| crystal | space group | functional | result |
|---|---|---|---|
| TlPbVCl6 | P312 | r²SCAN+U+rVV10 | magnitude of m_s(V) with SOC 1.76 Bohr magnetons; total spin magnetic moment with spin-orbit coupling 2.00 μB per formula unit |
| SrLaMnFeO6 | Pmma | HSE | largest sphere-integrated Fe moment magnitude 3.88 Bohr magnetons; largest sphere-integrated Mn moment magnitude 2.67 Bohr magnetons |